Within HSE06 ΔSCF on r2SCAN+rVV10 geometries, a surface Al atom (bonded to 3 O, and to O of the adsorbate; 0.3 Å above the adsorbate-free surface's top heavy atom) beside intact adsorbed COS on bare α-Al2O3(0001) (coverage 0.73 per nm²) (remark: its lab check passed, but had no case like this) is found to have a core-level Al 2p3/2 binding-energy shift (relative to the substrate's own line) of 0.28 eV.